First-principles data

formula & space group & case & theory & ionization energy [eV] \\
\hline
orthorhombic MgCaGe(100) & #62 & 14.8 Å film & optB86b-vdW & 2.36 \\
TlHF2 & - & (100)-cut slab, about 9 Å thick (on the ordered crystal's own axes), with Cl for the outermost F & DFT-PBEsol & 7.21 \\
monoclinic TiKPSe5(110) & #12 & 13.5 Å film & TASK & 5.87 \\
trigonal BeSrAsH(11-20) & #156 & 5.9 Å film & DFT (LDA) & 4.28 \\